{"formula": "rhombohedral IrPtTe3", "sg": "R-3m, No. 166", "xc": "r2SCAN+rVV10", "electrons per atom (filled shells, Te 5p)": 4.0, "band centre from the Fermi level (filled shells, Te 5p) [eV]": -3.53}
{"formula": "tetragonal Ca2Ge4RhZn3", "sg": "P-4m2, No. 115", "xc": "r2SCAN meta-GGA", "electrons per atom (filled shells, Ge 4p)": 3.5, "band centre from the Fermi level (filled shells, Ge 4p) [eV]": -3.27}
{"formula": "monoclinic Al2Au12Zn5", "sg": "C2/m, No. 12", "xc": "r2SCAN meta-GGA", "electrons per atom (filled shells, Au 5d)": 9.7, "band centre from the Fermi level (filled shells, Au 5d) [eV]": -4.98, "electrons per atom (filled shells, Zn 3d)": 10, "band centre from the Fermi level (filled shells, Zn 3d) [eV]": -7.75, "electrons per atom (filled shells, Al 3p)": 2.5, "band centre from the Fermi level (filled shells, Al 3p) [eV]": -4.31}
{"formula": "trigonal Cl8Co2LiTl3", "sg": "P-3m1, No. 164", "xc": "r2SCAN+U+rVV10", "electrons per atom (filled shells, Tl 6s)": 2.0, "band centre from the valence band top (filled shells, Tl 6s) [eV]": -2.93, "electrons per atom (filled shells, Tl 6p)": 0.7, "electrons per atom (filled shells, Co 3d)": 7.2, "band centre from the valence band top (filled shells, Co 3d) [eV]": -2.78, "electrons per atom (filled shells, Cl 3p)": 5.6}
{"formula": "triclinic C7H8BrCuNO", "sg": "P-1, No. 2", "xc": "r2SCAN+rVV10", "electrons per atom (filled shells, N 2p)": 3.6, "band centre from the valence band top (filled shells, N 2p) [eV]": -5.65, "electrons per atom (filled shells, H 1s)": 0.7, "band centre from the valence band top (filled shells, H 1s) [eV]": -6.10, "electrons per atom (filled shells, Cu 3d)": 9.3, "band centre from the valence band top (filled shells, Cu 3d) [eV]": -2.13}
{"formula": "monoclinic ordered Y2Se2.5S0.5", "sg": "C2/m, No. 12", "xc": "r2SCAN+rVV10", "electrons per atom (filled shells, Y 4d)": 1.8, "electrons per atom (filled shells, Se 4p)": 4.7, "band centre from the valence band top (filled shells, Se 4p) [eV]": -1.90, "electrons per atom (filled shells, S 3p)": 4.8, "band centre from the valence band top (filled shells, S 3p) [eV]": -3.62}
{"formula": "Y2AuSi", "sg": "Amm2", "xc": "r2SCAN meta-GGA", "electrons per atom (filled shells, Y 4d)": 2.0, "band centre from the Fermi level (filled shells, Y 4d) [eV]": -2.37, "electrons per atom (filled shells, Au 5d)": 9.5, "band centre from the Fermi level (filled shells, Au 5d) [eV]": -5.32, "electrons per atom (filled shells, Si 3p)": 3.4, "band centre from the Fermi level (filled shells, Si 3p) [eV]": -2.25}
{"formula": "orthorhombic SbSc4Te3", "sg": "Cmmm, No. 65", "xc": "r2SCAN+rVV10", "electrons per atom (filled shells, Sc 3d)": 2.0, "band centre from the Fermi level (filled shells, Sc 3d) [eV]": -2.82, "electrons per atom (filled shells, Sb 5s)": 1.6, "band centre from the Fermi level (filled shells, Sb 5s) [eV]": -10.29, "electrons per atom (filled shells, Sb 5p)": 4.0, "band centre from the Fermi level (filled shells, Sb 5p) [eV]": -3.32}
{"formula": "YMg14Al", "sg": "Amm2", "xc": "r2SCAN meta-GGA", "electrons per atom (filled shells, Y 4d)": 3.0, "band centre from the Fermi level (filled shells, Y 4d) [eV]": -1.34, "electrons per atom (filled shells, Al 3p)": 3.3, "band centre from the Fermi level (filled shells, Al 3p) [eV]": -2.30}
{"formula": "orthorhombic KNiPaS3", "sg": "Cmcm, No. 63", "xc": "r2SCAN meta-GGA", "electrons per atom (filled shells, K 3p)": 6.0, "band centre from the valence band top (filled shells, K 3p) [eV]": -14.45, "electrons per atom (filled shells, Ni 3d)": 8.8, "band centre from the valence band top (filled shells, Ni 3d) [eV]": -1.24, "electrons per atom (filled shells, Pa 6d)": 2.9, "electrons per atom (filled shells, Pa 5f)": 1.7}
{"formula": "Cs3Mn2I8", "sg": "R-3m", "xc": "r2SCAN+U+rVV10", "electrons per atom (filled shells, Cs 5p)": 6.0, "band centre from the Fermi level (filled shells, Cs 5p) [eV]": -7.66, "electrons per atom (filled shells, Mn 3d)": 5.3, "band centre from the Fermi level (filled shells, Mn 3d) [eV]": -3.70, "electrons per atom (filled shells, I 5p)": 5.6, "band centre from the Fermi level (filled shells, I 5p) [eV]": -1.45}
{"formula": "Mg2RhPd9", "sg": "P4/mmm", "xc": "r2SCAN meta-GGA", "electrons per atom (filled shells, Rh 4d)": 8.2, "band centre from the Fermi level (filled shells, Rh 4d) [eV]": -2.37, "electrons per atom (filled shells, Pd 4d)": 9.4, "band centre from the Fermi level (filled shells, Pd 4d) [eV]": -2.63}
{"formula": "orthorhombic CaO5V2", "sg": "Pmmn, No. 59", "xc": "r2SCAN+U", "electrons per atom (filled shells, V 3d)": 3.0, "band centre from the valence band top (filled shells, V 3d) [eV]": -3.80, "electrons per atom (filled shells, O 2p)": 5.0, "band centre from the valence band top (filled shells, O 2p) [eV]": -4.19}
{"formula": "Ta4Co4Si7", "sg": "I4/mmm", "xc": "r2SCAN meta-GGA", "electrons per atom (filled shells, Ta 5d)": 4.3, "band centre from the Fermi level (filled shells, Ta 5d) [eV]": -3.09, "electrons per atom (filled shells, Co 3d)": 8.1, "band centre from the Fermi level (filled shells, Co 3d) [eV]": -2.45, "electrons per atom (filled shells, Si 3p)": 2.9, "band centre from the Fermi level (filled shells, Si 3p) [eV]": -4.85}
{"formula": "HgCrTeO6", "sg": "C2/c", "xc": "r2SCAN meta-GGA", "electrons per atom (filled shells, Te 5p)": 1.2, "band centre from the valence band top (filled shells, Te 5p) [eV]": -6.13, "electrons per atom (filled shells, O 2p)": 4.9, "band centre from the valence band top (filled shells, O 2p) [eV]": -3.46}
{"formula": "orthorhombic B7Gd3W", "sg": "Cmcm, No. 63", "xc": "r2SCAN meta-GGA", "electrons per atom (filled shells, Gd 5d)": 2.1, "band centre from the Fermi level (filled shells, Gd 5d) [eV]": -3.09, "electrons per atom (filled shells, Gd 4f)": 7.0, "band centre from the Fermi level (filled shells, Gd 4f) [eV]": -4.30, "electrons per atom (filled shells, W 5d)": 4.6, "band centre from the Fermi level (filled shells, W 5d) [eV]": -3.44}